First-principles data

compound; symmetry; system; functional; remark; result
ZrMn4In; F-43m; -; r²SCAN; -; lattice constant a 7.471 Å
ordered NbW0.8Mo0.2; P4/mmm; -; GGA-PBEsol; -; formation energy -0.1 eV/atom
Fe3InSn2; Cmmm; -; PET-OMat-S (machine-learned potential); not the ground state; bulk modulus 93 GPa
Zr3PdAu2Zn3; P-62m; (10-10) surface, 6.4 Å film; MACE-MPA-0 (machine-learned potential); -; surface energy 1.6 J/m2
delafossite AgInO2; R-3m; zinc incorporated on the indium sublattice, site fraction 1/7; SCAN+rVV10; -; largest spin moment on one atom 0.088 μB
La2Pt6PdB; R-3m; barium incorporated on the lanthanum sublattice, site fraction 1/8; r²SCAN+SOC; doubtful: it includes the strain energy of another functional's geometry; substitution energy 1.4 eV
LaPt4Ag; F-43m; cadmium incorporated on the silver sublattice, site fraction 1/4; r²SCAN+D3(BJ)-ATM+SOC; -; substitution energy -0.6 eV
W5Mo4; -; film with its surfaces parallel to the (100) planes, t ≈ 9 Å, outermost W atoms replaced with Co; HSE; -; calculated band gap 0.0 eV
beta-ZrMo2O8; -; -; r²SCAN+rVV10; -; "calculated widest gap near the Fermi level 3.346 eV; calculated gap between filled and empty levels 3.346 eV"
Ba6RhPd2Au; R3; -; HSE12s; -; density of states within about 0.4 eV of the Fermi level 0.559 states/eV per atom
Y2ScZn; P4mm; calcium incorporated on the yttrium sublattice (next to 1 Sc, 8 Y and 4 Zn), site fraction 1/16; HSE; -; density of states within about 0.4 eV of the Fermi level 0.925 states/eV per atom
KCa2O6I; R3; neutral Ca-on-I antisite, 40-atom cell; HSE; doubtful; calculated widest gap near the Fermi level 1.425 eV
In5Ga3Te2Se6; Cm; -; rVV10; without LO-TO splitting; highest zone-center phonon 239 cm-1
SnHgS2; P-1; -; HSE; doubtful: it includes the strain energy of another functional's geometry; formation energy -0.2 eV/atom
ScZrGe; P4/nmm; (001) surface plane, film 7.5 angstroms in thickness; GGA-PBEsol; -; surface energy 1.1 J/m2
Sc3Pd2NiSn3; P-62m; neutral Sc vacancy, 27-atom cell; HSE; -; density of states within about 0.4 eV of the Fermi level 0.324 states/eV per atom